{"formula": "amorphous Si3N4 surface with 4.3 NH2 nm⁻² and 4.3 NH nm⁻²", "case": "Mo(C6H6)2 adsorbed, 1.16 nm² supercell", "xc": "r2SCAN+rVV10", "remark": "one patch of a glass that a learned potential made; the slab has a lower form", "adsorption-induced change in cell dipole moment, positive with the positive end outward [e Å]": 0.09, "zero-point energy (ZPE) contribution to the adsorption energy [eV]": 0.03, "harmonic adsorption entropy at 250 °C and 1 bar [J/(mol K)]": -168}
{"formula": "methylated amorphous SiO2 (a model of SiOCH), with 2.8 Si-CH3 and 1.4 OH per nm²", "case": "H2 adsorbed on a full inhibitor layer of CF3COOH (bound by CF3COOH + OH* → C2O2F3* + H2O; 0.7 per nm²), 1.45 nm² cell", "xc": "r2SCAN+rVV10", "remark": "one patch of a glass that a learned potential made; the slab may have a lower form", "adsorption-induced change in cell dipole moment, positive with the positive end outward [e Å]": 0.00, "zero-point energy (ZPE) contribution to the adsorption energy [eV]": 0.04, "harmonic adsorption entropy at 250 °C and 1 bar [J/(mol K)]": -58}